Simulation summary

Compound  Case  Theory  Remark  Average back-bond ICOHP to Co before surface modification (bonds that stay intact, surface Co that receives 1 added H) [eV]  Mean ICOHP per intact Co–Co back bond in the modified surface, surface Co carrying 1 added H [eV]
H-covered Co(0001) at a coverage of 1.6 H atoms/nm², starting from the clean surface  periodic surface cell, 0.63 nm² in area  r2SCAN+rVV10  from a provisional projection  -1.26  -1.17